Calculated properties

Crystal  Symmetry  System  lab value  Method  Result
Ni3Fe7  P4/mmm  -  Fe0.7Ni0.3 (alloy): saturation moment per atom = 2.272 μB (2 K, mean moment, mainly bcc with minor fcc before annealing)  r²SCAN  largest atom-resolved magnetic moment 2.90 μ_B; J_s 2.18 T; magnitude of the spin polarization at the Fermi level 59 %; energy by which FM order is favored over the best competing order 25 meV per magnetic atom
Co3Al2B2  Cmmm  (061) surface  -  r²SCAN  surface formation energy 1.78 J m-2
CoMg3Sc2  P4/mmm  -  -  r²SCAN  ΔH_f -0.16 eV per atom
MoVO2  R-3m  -  -  r²SCAN  theoretical density 6.61 g/cm3; E_hull (compound itself excluded from the hull) 306 meV per atom; cohesive energy per atom 5.74 eV per atom; total DOS at the Fermi energy 0.51 per eV per atom
MoCaO4  C2/m  -  -  r²SCAN  energy gain upon hole self-trapping 0.825 eV; energy of the self-trapped hole level above the valence band maximum 2.57 eV
SrSI  C2/m  -  -  r2SCAN+rVV10  bulk modulus K 18 GPa
Sc16Pt15MnO56  R-3m  -  -  r²SCAN  ΔH_f -2.19 eV per atom
PrOs2P2  P3221  -  -  r²SCAN  bulk modulus K 182 GPa